Crystal, Symmetry, Method, Result
Pd6SbTe2, "I4mm, no. 107", r2SCAN, bulk modulus B 101 GPa
C10H12N2, "Cc, no. 9", r2SCAN+rVV10, minimum hydrogen–nitrogen bond distance d_min 1.03 Å; minimum carbon–hydrogen bond distance d_min 1.08 Å; minimum carbon–nitrogen bond distance d_min 1.30 Å; first-neighbor distance r(C–C) 1.39 Å
titanium(II) selenide, "Pnma, no. 62", r2SCAN, plasma frequency ω_p 1.47 eV; √⟨v_F²⟩ 2.39 ×10⁵ m/s; product of resistivity and mean free path 60.5 ×10⁻¹⁶ Ω m²; lowest plasma frequency ω_p 1.26 eV; highest plasma frequency ω_p in any direction 1.61 eV; best-axis ρλ 52.4 ×10⁻¹⁶ Ω m²
ULi4F8, "Pnma, no. 62", r2SCAN+U, shear modulus 32.4 GPa; E 82.4 GPa; transverse contraction ratio 0.27; volumetric mass density 4.93 g/cm^3; bulk modulus −V(∂P/∂V) 59.6 GPa; universal elastic anisotropy (A_U) 0.21
Ga8Rh3Sr3, "Immm, no. 71", r2SCAN, real dielectric function ε_1(633 nm) -1.7; imaginary relative permittivity (2nk) at 633 nm 18
Ni2Tl2O5, "P4/mmm, no. 123", r2SCAN+U, Tl 6s partial density of states at the Fermi level per eV per Tl atom 0.26; Tl 6p partial density of states at the Fermi level per eV per Tl atom 0.031; Ni 3d partial density of states at the Fermi level per eV per Ni atom 0.20; O 2p partial density of states at the Fermi level per eV per O atom 0.31
Al2MgSc3, "P4/mmm, no. 123", r2SCAN, shear modulus 41.8 GPa; E 104 GPa; transverse contraction ratio 0.25; volumetric mass density 2.89 g/cm^3; bulk modulus −V(∂P/∂V) 69.4 GPa; universal elastic anisotropy (A_U) 4.6
Zn2HfSc, "P4/mmm, no. 123", r2SCAN, bulk modulus B 101 GPa
SnAg4P10, "R3m, no. 160", r2SCAN, interband imaginary permittivity ε″ at 3 eV 10; interband imaginary permittivity ε″ at 5 eV 12
La2Cu3Zn2, Cmcm, r2SCAN, ⟨V_Bader⟩(La) 22.9 Å3; ⟨V_Bader⟩(Cu) 19.2 Å3; ⟨V_Bader⟩(Zn) 17.6 Å3
ZnSr3Ge2O8, "P-3m1, no. 164", r2SCAN, minimum germanium–oxygen bond distance d_min 1.71 Å; minimum zinc–oxygen bond distance d_min 2.08 Å; minimum strontium–oxygen bond distance d_min 2.29 Å
Zn2MgCl6, "Ibam, no. 72", r2SCAN+rVV10, atomic volume 26.6 Å³/atom
GaAu2Sc, "P63/mmc, no. 194", r2SCAN, interband imaginary permittivity ε″ at 3 eV 14; interband imaginary permittivity ε″ at 5 eV 8.7
VBa2Br6, "P21/c, no. 14", r2SCAN+U+rVV10, Ba 5p orbital occupancy per atom 6.0; band center ε_5p − E_VBM of occupied Ba states -12.63 eV; V 3d orbital occupancy per atom 3.7; band center ε_3d − E_VBM of occupied V states -0.74 eV; Br 4p orbital occupancy per atom 5.7; band center ε_4p − E_VBM of occupied Br states -2.74 eV
SnCd2SiP4, "I-4, no. 82", r2SCAN, stiffness coefficient c11 108 GPa; stiffness coefficient c12 54.0 GPa; stiffness coefficient c13 58.6 GPa; stiffness coefficient c33 98.2 GPa; stiffness coefficient c44 49.0 GPa; stiffness coefficient c66 46.3 GPa
Tl3MoO3F3, R3, r2SCAN shifted to the HSE06 gap, refractive index at 589 nm (E ⊥ c) 2.20; refractive index at 589 nm for light polarized along c 2.05